PBEsol predicts that a neutral O vacancy (site 3 of 6) in Zn3InAlO6 (space group R3m) (33-atom cell) has an average outward displacement of the defect's nearest neighbors of -0.138 angstrom and a maximum displacement of a host atom from its unrelaxed position of 0.262 angstrom.

PBE predicts that neutral W on the Hf site in HfZrW4 (space group F-43m) (24-atom cell) has an average outward displacement of the defect's nearest neighbors of -0.012 angstrom and a maximum displacement of a host atom from its unrelaxed position of 0.015 angstrom.

PBEsol gives a neutral missing Cd atom in spinel CdIn2O4 (28-atom cell) an average outward displacement of the defect's nearest neighbors of 0.107 angstrom and a maximum displacement of a host atom from its unrelaxed position of 0.114 angstrom.

PBEsol predicts that a neutral missing N atom (next to 1 Al and 3 Y) in Y2AlN3 (space group R3) (24-atom cell) has an average outward displacement of the defect's nearest neighbors of -0.035 angstrom and a maximum displacement of a host atom from its unrelaxed position of 0.106 angstrom.

PBE gives a neutral Ga vacancy in InGaAl2N4 (space group Pm) (32-atom cell) an average outward displacement of the defect's nearest neighbors of 0.151 angstrom and a maximum displacement of a host atom from its unrelaxed position of 0.284 angstrom.

PBE gives neutral W on the Zn site in ZnWO4 (space group P2/c) (24-atom cell) an average outward displacement of the defect's nearest neighbors of -0.084 angstrom and a maximum displacement of a host atom from its unrelaxed position of 0.103 angstrom.

rev-vdW-DF2 gives a neutral missing Ge atom in Sc2Ge2Te5 (space group P-3m1) (36-atom cell) an average outward displacement of the defect's nearest neighbors of -0.014 angstrom and a maximum displacement of a host atom from its unrelaxed position of 0.294 angstrom.

PBE gives a neutral missing As atom (site 7 of 7) in Ga3Al4As7 (space group Cm) (42-atom cell) an average outward displacement of the defect's nearest neighbors of -0.282 angstrom and a maximum displacement of a host atom from its unrelaxed position of 0.404 angstrom.

PBE gives a neutral Sn-on-Ge antisite (site 1 of 6) in SnSiGe2 (space group P3m1) (36-atom cell) an average outward displacement of the defect's nearest neighbors of 0.131 angstrom and a maximum displacement of a host atom from its unrelaxed position of 0.148 angstrom.

LDA gives a neutral Co-on-Si antisite in fluorite-type CoSi2 (space group Fm-3m) (24-atom cell) an average outward displacement of the defect's nearest neighbors of -0.017 angstrom and a maximum displacement of a host atom from its unrelaxed position of 0.017 angstrom.

PBEsol predicts that a neutral Mg vacancy (6-fold site) in Mg4ZrTiO8 (space group C2/m) (28-atom cell) has an average outward displacement of the defect's nearest neighbors of 0.200 angstrom and a maximum displacement of a host atom from its unrelaxed position of 0.341 angstrom.

PBEsol gives a neutral W vacancy in WSiC2 (space group P63mc) (32-atom cell) an average outward displacement of the defect's nearest neighbors of 0.093 angstrom and a maximum displacement of a host atom from its unrelaxed position of 0.107 angstrom.

PBEsol gives a neutral missing N atom (next to 6 Mo) in TiMoCN (space group P3m1) (32-atom cell) an average outward displacement of the defect's nearest neighbors of 0.040 angstrom and a maximum displacement of a host atom from its unrelaxed position of 0.083 angstrom.

PBE predicts that a neutral Mg vacancy (next to 3 S and 1 Se) in Mg4S2SeTe (space group P3m1) (32-atom cell) has an average outward displacement of the defect's nearest neighbors of 0.059 angstrom and a maximum displacement of a host atom from its unrelaxed position of 0.158 angstrom.

PBE predicts that a neutral missing O atom (5-fold site) in BaTiO3 (space group Cmm2) (under +2.4% of biaxial strain in the (110) plane, 40-atom cell) has an average outward displacement of the defect's nearest neighbors of 0.358 angstrom and a maximum displacement of a host atom from its unrelaxed position of 0.358 angstrom.

PBEsol gives a neutral O vacancy (site 1 of 2) in ScAl3O6 (space group R3) (40-atom cell) an average outward displacement of the defect's nearest neighbors of -0.013 angstrom and a maximum displacement of a host atom from its unrelaxed position of 0.061 angstrom.

r²SCAN+D3(BJ) gives a neutral Se vacancy (site 2 of 3) in As2Se3 (space group C2/m) (30-atom cell) an average outward displacement of the defect's nearest neighbors of 0.082 angstrom and a maximum displacement of a host atom from its unrelaxed position of 0.683 angstrom.

PBE predicts that a neutral missing Ga atom (next to 3 As and 1 Sb) in CuPt-type Ga2AsSb (28-atom cell) has an average outward displacement of the defect's nearest neighbors of -0.199 angstrom and a maximum displacement of a host atom from its unrelaxed position of 0.384 angstrom.

PBE gives a neutral missing In atom in InAl3As4 (space group Amm2) (32-atom cell) an average outward displacement of the defect's nearest neighbors of -0.251 angstrom and a maximum displacement of a host atom from its unrelaxed position of 0.428 angstrom.

PBE+D3(BJ) predicts that a neutral missing Zr atom (next to 6 S) in ZrSSe (space group P-6m2) (24-atom cell) has an average outward displacement of the defect's nearest neighbors of -0.441 angstrom and a maximum displacement of a host atom from its unrelaxed position of 0.502 angstrom.

PBE predicts that a neutral W vacancy (site 1 of 4) in W2MoN3 (space group P3m1) (48-atom cell) has an average outward displacement of the defect's nearest neighbors of 0.011 angstrom and a maximum displacement of a host atom from its unrelaxed position of 0.222 angstrom.

PBEsol predicts that a neutral Hf-on-Si antisite (site 1 of 2) in HfZrSi2O8 (space group I-4m2) (36-atom cell) has an average outward displacement of the defect's nearest neighbors of 0.226 angstrom and a maximum displacement of a host atom from its unrelaxed position of 0.248 angstrom.

PBEsol predicts that a neutral missing Nb atom in A15 Nb3Pt (32-atom cell) has an average outward displacement of the defect's nearest neighbors of -0.032 angstrom and a maximum displacement of a host atom from its unrelaxed position of 0.104 angstrom.

PBEsol predicts that neutral Ru on the Cu site in RuCuAl4 (space group P4/mmm) (24-atom cell) has an average outward displacement of the defect's nearest neighbors of -0.001 angstrom and a maximum displacement of a host atom from its unrelaxed position of 0.112 angstrom.

PBEsol predicts that a neutral missing O atom in Ba2OS (space group R-3m) (28-atom cell) has an average outward displacement of the defect's nearest neighbors of 0.178 angstrom and a maximum displacement of a host atom from its unrelaxed position of 0.186 angstrom.

r2SCAN gives a neutral Se-on-S antisite (site 2 of 3) in Zn5S3SeTe (space group Imm2) (30-atom cell) an average outward displacement of the defect's nearest neighbors of 0.087 angstrom and a maximum displacement of a host atom from its unrelaxed position of 0.088 angstrom.

PBEsol gives a neutral missing Ta atom (site 2 of 2) in CaZrTa2O8 (space group C2) (24-atom cell) an average outward displacement of the defect's nearest neighbors of 0.192 angstrom and a maximum displacement of a host atom from its unrelaxed position of 0.340 angstrom.

PBE gives a neutral missing Ge atom (site 1 of 3) in Ge3Si5 (space group P3m1) (32-atom cell) an average outward displacement of the defect's nearest neighbors of -0.189 angstrom and a maximum displacement of a host atom from its unrelaxed position of 0.193 angstrom.

PBEsol gives a neutral N vacancy in HfZrN2 (space group P-6m2) (36-atom cell) an average outward displacement of the defect's nearest neighbors of 0.037 angstrom and a maximum displacement of a host atom from its unrelaxed position of 0.082 angstrom.

r2SCAN predicts that a neutral missing Ti atom (site 2 of 2) in Ba2SrTi3O9 (space group Pm) (30-atom cell) has an average outward displacement of the defect's nearest neighbors of 0.167 angstrom and a maximum displacement of a host atom from its unrelaxed position of 0.317 angstrom.

PBE gives neutral Ta on the Nb site in Ta7Nb (space group Im-3m) (32-atom cell) an average outward displacement of the defect's nearest neighbors of 0.009 angstrom and a maximum displacement of a host atom from its unrelaxed position of 0.017 angstrom.

rev-vdW-DF2 predicts that neutral W on the Mo site in WMoSeTe3 (space group P3m1) (24-atom cell) has an average outward displacement of the defect's nearest neighbors of 0.004 angstrom and a maximum displacement of a host atom from its unrelaxed position of 0.004 angstrom.